Simulation summary

When an additional O atom in a-Ti₄₂Si₈N₅₀ (single cell, highest saddle of the easiest percolating path, neighbours Si 1.72, Ti 2.15, Ti 2.19, Ti 2.71 Å, no ZPE) is calculated with RPBE on rescaled r2SCAN geometries (remark: not checked against measurements; the glass itself settled at a site, which makes this unsure; a saddle's energy may be too low, if the glass itself settled; a most stable site has a host atom moved to another place, and a lower one may have been missed; for H in metallic glasses such barriers are mostly above the measured ones; a learned potential made the glass), the activation energy of diffusion is 3.60 eV.
When an additional Br atom in a-Ta₂N (average over simulation cells, zero-point energy not included) is calculated with r²SCAN (remark: not checked against measurements; a cell of the glass isn't fully settled; the settled glass's own saddles weren't calculated, which makes the barrier unsure; a most stable site has a host atom moved to another place, and a lower one may have been missed; an unconverged hop may be higher; a site's energy may be too low, if the glass itself settled; for H in metallic glasses such barriers are mostly above the measured ones; a learned potential made the glass), the activation energy of diffusion is 4.30 eV.